With PBEsol, we obtain for Pb3CdS2Se2 [R3m] (-3% uniaxial strain along [11-20]) a minimum optical phonon frequency ω_min at the Γ point (imaginary modes negative) of 39.81 1/cm.
Calculations on Cu2ZnSnSeTe3 [#8] ((001) in-plane biaxial strain of +2%) with PET-OMat-S (machine-learned potential) yield a total energy per atom referenced to zero strain of 3.959 meV per atom and an average of the two in-plane principal stresses (tension taken as positive) of 1.091 GPa.
Calculations on Sn2GeSi [#156] ((11-20) in-plane biaxial strain of +1.5%) with HSE12s yield a DOS within ~0.2 eV of E_F of 0.143 states/eV per atom.
Calculations on LiLaYC3O9F [P3m1] with vdW-DF2 yield an electron effective mass of 3.25 m₀.